DFT results

zinc telluride (ZnTe) (space group F-43m, No. 216), indium incorporated on the zinc sublattice, site fraction 1/16 by DFT (PBE) => calculated maximum gap around the Fermi energy 1.099 eV, calculated highest occupied to lowest unoccupied eigenvalue gap 0.000 eV; vs experiment: undoped ZnTe (cubic, F-43m): band gap 2.26 eV (300 K)
LuScSi2O7 (space group C2, No. 5), chlorine incorporated on the oxygen sublattice (site 3 of 4), site fraction 1/21 by HSE06 hybrid DFT => calculated maximum gap around the Fermi energy 4.596 eV, calculated highest occupied to lowest unoccupied eigenvalue gap 1.432 eV, net spin magnetisation per cell 1 μ_B, largest local magnetic moment (spin contribution) 0.187 μ_B
copper iodide (CuI) (space group P3m1, No. 156) by PBE+D3(BJ) => calculated maximum gap around the Fermi energy 1.596 eV, calculated highest occupied to lowest unoccupied eigenvalue gap 1.596 eV; vs experiment: CuI (F-43m): band gap 3.0 eV
GaAl6P7 (space group Cm), Cd substituting for Al (site 3 of 6), 1 in 18 by DFT (PBEsol) => calculated maximum gap around the Fermi energy 1.385 eV, calculated highest occupied to lowest unoccupied eigenvalue gap 0.000 eV
Sn4S7Se (space group R3m) by HSE06 hybrid DFT => calculated maximum gap around the Fermi energy 1.757 eV, calculated highest occupied to lowest unoccupied eigenvalue gap 1.757 eV
scandium oxysulfide (Sc2O2S) (space group P6_3/mmc, No. 194), hafnium incorporated on the scandium sublattice, site fraction 1/12 by DFT (PBEsol) => calculated maximum gap around the Fermi energy 1.890 eV, calculated highest occupied to lowest unoccupied eigenvalue gap 0.000 eV
Hg2Zn3S5 (space group P1, No. 1), neutral mercury on the sulfur site (site 2 of 5), simulation box of 30 atoms by HSE03 => calculated maximum gap around the Fermi energy 1.209 eV
β-Si3N4 (space group P63/m), C substituting for N (site 1 of 2), 1 in 16 by HSE06@PBE => calculated maximum gap around the Fermi energy 3.115 eV, calculated highest occupied to lowest unoccupied eigenvalue gap 1.912 eV, net spin magnetisation per cell 1 μ_B, largest local magnetic moment (spin contribution) 0.226 μ_B; vs experiment: undoped Si3N4 (amorphous): band gap 5.0 eV (stoichiometric)